Calculated properties

α-quartz SiO2(0001) with 9.7 geminal silanols per nm², recoil ejection of O from the surface, O sitting 1.51 Å below the top atom, 2-fold coordinated to substrate Si, kicked straight out along the normal, lateral cell area 1.44 nm², 0 K / DFT-r2SCAN (remark: not checked against measurements) / frozen-atom removal energy (to take neutral O far away with every atom frozen) 9.58 eV
reaction MoO2(acac)2* → MoO2(CH3C(O)CC(CH3)O)(acac)* + H* on Mo(110), acac: acetylacetonate / harmonic transition-state theory on r2SCAN+rVV10//rev-vdW-DF2 (remark: the same calculation in rev-vdW-DF2 missed its lab check on barriers) / log10 of the forward rate constant in s⁻¹ (200 °C) 6.9 / log10 of the forward rate constant in s⁻¹ (300 °C) 7.9 / log10 of the forward rate constant in s⁻¹ (400 °C) 8.6 / log10 of the reaction probability per collision from the gas (300 °C) 0.0
non-crystalline HfO2 with 6.7 F atoms per square nanometre, reaction Hf(C2H5)* + F* + C2H6(g) → Hf(C2H5)2* + HF(g) at a top Hf atom (originally bonded to 5 F and 1 O), 1.19 nm² supercell / r2SCAN+rVV10 (remark: not checked against measurements; a state may be metastable; one patch of a glass that a learned potential made; the surface is metastable, as it has a lower form) / reaction energy of the ligand's uptake 2.71 eV
low-density amorphous InGaZnO4 (4.75 g/cm³), O atom (bonded to 1 In, 1 Ga and 1 Zn; 3.79 Å from the defect) at an O vacancy holding one H (charge +1; as H on metal; the missing O was bonded to 2 Ga and 1 Zn; nearest metals Zn at 2.0 Å, Ga at 2.5 Å, Ga at 3.3 Å, In at 3.6 Å and In at 3.7 Å) / LAK on r2SCAN geometries (remark: such values missed their lab check; a learned potential made the glass; includes a lasting rearrangement of the glass) / quadrupole coupling C_Q of ¹⁷O 3.41 MHz
elemental silicon-I, Vac_Si–Sb_Si center, overall spin moment 0 μB when the defect charge is +1, 1 μB when it is 0 / DFT-r2SCAN (remark: the spin is unsure) / mass-weighted displacement ΔQ between the charge states (+1/0) 1.44 amu^½ Å / largest displacement of an atom between the charge states (+1/0) 0.10 Å
reaction Ni(CO)3* → Ni(CO)2* + CO* on Al/Ni-terminated NiAl(110) precovered with 5.3 Al(CH3) per nm², supercell area of 0.94 nm² / rev-vdW-DF2 (remark: this method missed its lab check on clean surfaces' barriers; the barrier may be too low, as DFT didn't follow the whole path) / activation barrier from the adsorbed reactant 0.30 eV / reverse activation barrier from the separately adsorbed products 1.08 eV / energy of the transition state less that on the clean surface, both relative to the gas 0.23 eV
cubic gallium monoarsenide (F-43m, #216), intrinsic stacking fault (ISF) on (111), using a short periodic cell / PBEsol on r2SCAN geometries (remark: the same calculation in r2SCAN missed its lab check on alloys) / fault energy 46.8 mJ/m²
amorphous Si3N4 with surface densities of 4.3 NH2 and 4.3 NH per nm², full inhibitor layer of imidazole (bound by imidazole → C3H3N2* + H*, opening a bond of the surface), 1.16 nm² supercell, coverage of 1.7 molecules/nm² / r2SCAN+rVV10 (remark: this method missed its lab check on layers' densities and losses; one more molecule would fit; one patch of a glass that a learned potential made; sensitive to the site; the slab has a lower form; this layer may not form) / mean reaction energy per molecule -1.33 eV / reaction energy of putting back the most weakly held molecule -1.25 eV